First-principles data

According to r2SCAN meta-GGA, the (11-21) surface of NbCrSi (space group P-62m) (ending in 2 Si over 2 Nb and, on the other side, ending in CrSi over Nb) has a mean surface energy γ of 2.19 J/m2 and an average tensile surface stress (τ$_{11}$ + τ$_{22}$)/2 of 1.5 N/m.
According to r2SCAN meta-GGA, a (0001)-oriented NdMgGa surface (space group P$\bar{6}$2m) (terminated by Nd$_3$Ga over Mg$_3$Ga$_2$ and, on the other side, terminated by Mg$_3$Ga$_2$ over Nd$_3$Ga) has a mean surface energy γ of 1.27 J/m2 and an average tensile surface stress (τ$_{11}$ + τ$_{22}$)/2 of 0.2 N/m.
According to r2SCAN+U, a (10$\bar{1}$)-oriented CaLaCrWO$_6$ surface (space group Pc) (terminated by half a plane of O over 2 O, O, CaLaCrW, O and 2 O and, on the other side, terminated by half a plane of O over O, CaLaCrW, O, 2 O and 2 O) has a mean surface energy γ of 1.43 J/m2, an energy of the lowest unoccupied surface state below the CBM of 0.58 eV and an average tensile surface stress (τ$_{11}$ + τ$_{22}$)/2 of 0.1 N/m.
At the r2SCAN meta-GGA level, a (110)-oriented V$_6$CoGa surface (space group Pm$\bar{3}$) (terminated by half a plane of CoGa over 2 V) shows a mean surface energy γ of 2.99 J/m2 and an average tensile surface stress (τ$_{11}$ + τ$_{22}$)/2 of 2.8 N/m.
According to r2SCAN meta-GGA, a (010)-oriented BaCr$_{10}$S$_{16}$ surface (space group P$\bar{1}$) (terminated by 2 S over 2 Cr and, on the other side, terminated by 2 S over BaCr$_2$) has a mean surface energy γ of 0.91 J/m2, an energy of occupied surface states above the valence band maximum of 0.67 eV and an average tensile surface stress (τ$_{11}$ + τ$_{22}$)/2 of 0.5 N/m.
At the r2SCAN meta-GGA level, a (110)-oriented MnRhGe surface (space group Ima2) (terminated by Rh over Mn and, on the other side, terminated by Mn over Rh) shows a mean surface energy γ of 1.56 J/m2 and an average tensile surface stress (τ$_{11}$ + τ$_{22}$)/2 of 0.1 N/m.
At the r2SCAN+U level, the (310) surface of NbVO4 (space group I41md) (ending in 2 O over 2 O, NbV and 2 O and, on the other side, ending in 2 O over NbV) shows a mean surface energy γ of 1.17 J/m2, an energy of occupied surface states above the valence band maximum of 0.64 eV and an average tensile surface stress (τ$_{11}$ + τ$_{22}$)/2 of 0.7 N/m.
According to r2SCAN meta-GGA, a (0001)-oriented Hf$_2$GaN surface (space group R$\bar{3}$m) (terminated by Hf over N and, on the other side, terminated by Ga over Hf) has a mean surface energy γ of 2.14 J/m2 and an average tensile surface stress (τ$_{11}$ + τ$_{22}$)/2 of 1.8 N/m.
At the r2SCAN meta-GGA level, the (001) surface of MgZnSi2P4 (space group I-4) (ending in half a plane of P over ZnSi and, on the other side, ending in half a plane of P over MgSi) shows a mean surface energy γ of 1.21 J/m2, an energy of occupied surface states above the valence band maximum of 0.66 eV, an energy of the lowest unoccupied surface state below the CBM of 0.43 eV and an average tensile surface stress (τ$_{11}$ + τ$_{22}$)/2 of 1.4 N/m.
According to r2SCAN meta-GGA, the (111) surface of SrIr2 (space group Fd-3m) (ending in Ir over Sr and, on the other side, ending in Sr over 3 Ir) has a mean surface energy γ of 1.35 J/m2 and an average tensile surface stress (τ$_{11}$ + τ$_{22}$)/2 of 2.4 N/m.
At the r2SCAN meta-GGA level, the (110) surface of SrRu4Sb12 (space group Im-3) (ending in Sb over 2 Sb and, on the other side, ending in 2 Sb over Ru2Sb2) shows a mean surface energy γ of 0.98 J/m2 and an average tensile surface stress (τ$_{11}$ + τ$_{22}$)/2 of 0.1 N/m.
According to r2SCAN meta-GGA, the (0001) surface of WNiP2 (space group P63/mmc) (ending in Ni over P and, on the other side, ending in P over W) has a mean surface energy γ of 1.88 J/m2 and an average tensile surface stress (τ$_{11}$ + τ$_{22}$)/2 of 3.2 N/m.
According to r2SCAN meta-GGA, a (20$\bar{1}$)-oriented Sr$_2$ZnAl$_3$ surface (space group Cm) (terminated by Sr over Al and Al and, on the other side, terminated by Sr over Al and Zn) has a mean surface energy γ of 0.61 J/m2 and an average tensile surface stress (τ$_{11}$ + τ$_{22}$)/2 of 0.7 N/m.
At the r2SCAN+rVV10 level, a (100)-oriented CsOH·3H$_2$O surface (space group P2$_1$/c) (terminated by 2 H over 2 O and, on the other side, terminated by Cs over O) shows a mean surface energy γ of 0.31 J/m2 and an average tensile surface stress (τ$_{11}$ + τ$_{22}$)/2 of 0.2 N/m.
At the r2SCAN meta-GGA level, a (100)-oriented Hg$_2$Ge$_2$AsP$_3$ surface (space group C2) (terminated by HgGe over 2 P and, on the other side, terminated by AsP over HgGe) shows a mean surface energy γ of 0.79 J/m2 and an average tensile surface stress (τ$_{11}$ + τ$_{22}$)/2 of 1.0 N/m.
At the r2SCAN meta-GGA level, the (111) surface of Ni2FeO4 (space group Fd-3m) (ending in 2 O (out of 3 O) over Fe and, on the other side, ending in O (out of 3 O) over O) shows a mean surface energy γ of 1.94 J/m2 and an average tensile surface stress (τ$_{11}$ + τ$_{22}$)/2 of 2.8 N/m.
According to r2SCAN meta-GGA, a (110)-oriented RuSn$_2$ surface (space group I4/mcm) (terminated by 2 Sn over Sn and, on the other side, terminated by Sn over 2 Ru) has a mean surface energy γ of 0.99 J/m2 and an average tensile surface stress (τ$_{11}$ + τ$_{22}$)/2 of 1.3 N/m.
At the r2SCAN meta-GGA level, a (10$\bar{1}$0)-oriented SrYPd$_4$In$_2$ surface (space group P$\bar{6}$m2) (terminated by SrPd$_2$ over YPd$_2$ and, on the other side, terminated by 2 In over YPd$_2$) shows a mean surface energy γ of 1.15 J/m2 and an average tensile surface stress (τ$_{11}$ + τ$_{22}$)/2 of 0.9 N/m.
At the r2SCAN meta-GGA level, a (001)-oriented Ag$_2$Ga$_2$TeS$_3$ surface (space group C2) (terminated by Ag over Te and, on the other side, terminated by S over Ga) shows a mean surface energy γ of 0.35 J/m2 and an average tensile surface stress (τ$_{11}$ + τ$_{22}$)/2 of 0.2 N/m.
According to r2SCAN meta-GGA, the (001) surface of TaNb2Mn3 (space group P4/mmm) (ending in Nb over Mn and Nb and, on the other side, ending in Mn over Ta) has a mean surface energy γ of 3.63 J/m2 and an average tensile surface stress (τ$_{11}$ + τ$_{22}$)/2 of 2.6 N/m.
According to r2SCAN+rVV10, the (100) surface of Pb7SnTe8 (space group Fm-3m) (ending in Pb3SnTe4 over Pb4Te4 and, on the other side, ending in Pb4Te4 over Pb3SnTe4) has a mean surface energy γ of 0.34 J/m2 and an average tensile surface stress (τ$_{11}$ + τ$_{22}$)/2 of 0.0 N/m.
At the r2SCAN meta-GGA level, the (11-1) surface of Mg3ZnO4 (space group Cm) (ending in MgZnO2 over Mg2O2 and, on the other side, ending in Mg2O2 over MgZnO2) shows a mean surface energy γ of 1.39 J/m2, an energy of occupied surface states above the valence band maximum of 0.29 eV and an average tensile surface stress (τ$_{11}$ + τ$_{22}$)/2 of -0.7 N/m.
According to r2SCAN meta-GGA, a (101)-oriented YSc surface (space group Pmma) (terminated by Y over Y and, on the other side, terminated by Sc over Sc) has a mean surface energy γ of 1.22 J/m2 and an average tensile surface stress (τ$_{11}$ + τ$_{22}$)/2 of 0.7 N/m.
At the r2SCAN+rVV10 level, the (110) surface of Ag2In2Se3S (space group C2) (ending in S over In and, on the other side, ending in Ag over Se, Ag and Se) shows a mean surface energy γ of 0.50 J/m2 and an average tensile surface stress (τ$_{11}$ + τ$_{22}$)/2 of 0.0 N/m.